{"compound": "reaction Ir(CH2CHCH2)3(g) + 51/2 H2O2(g) → Ir(s) + 9 CO2(g) + 33 H2O(g)", "method": "rev-vdW-DF2", "remark": "this method missed its lab check, putting depositions too far uphill", "electronic reaction energy [eV]": -80.64, "reaction free energy with each gas at 1 bar (200 °C) [eV]": -91.12, "reaction free energy with each gas at 1 bar (300 °C) [eV]": -93.20, "reaction free energy with each gas at 1 bar (400 °C) [eV]": -95.22}
{"compound": "the reaction Mo(CH2CHCH2)4(g) + 6 O2(g) → Mo(s) + 12 CO(g) + 10 H2(g)", "method": "optB88-vdW//rev-vdW-DF2", "remark": "this method missed its lab check, putting depositions too far uphill", "electronic reaction energy [eV]": -10.28, "reaction free energy with each gas at 1 bar (200 °C) [eV]": -23.01, "reaction free energy with each gas at 1 bar (300 °C) [eV]": -25.17, "reaction free energy with each gas at 1 bar (400 °C) [eV]": -27.34}